DFT results

Ti$_{8}$C$_{5}$ (R$\bar{3}$m), oxygen dopant on a carbon site (OC) (site 2 of 3), 1 in 10 by vdW-DF2 => D(E) averaged from about 0.4 eV below to about 0.4 eV above E$_{F}$ 0.501 states/eV per atom
AlVC$_{2}$ (P3m1), titanium dopant on a vanadium site (Ti$_{V}$) (4-fold site), 1 in 8 by DFT (PBEsol) => D(E) averaged from about 0.4 eV below to about 0.4 eV above E$_{F}$ 0.316 states/eV per atom
Zr2S3Se (P3m1), neutral Zr interstitial, 24-atom cell by DFT (LDA) => D(E) averaged from about 0.4 eV below to about 0.4 eV above E$_{F}$ 0.467 states/eV per atom
Ge$_{5}$C (P$\bar{1}$), neutral germanium vacancy (VGe) (site 4 of 5), 24-atom cell by DFT (r2SCAN) => D(E) averaged from about 0.4 eV below to about 0.4 eV above E$_{F}$ 0.238 states/eV per atom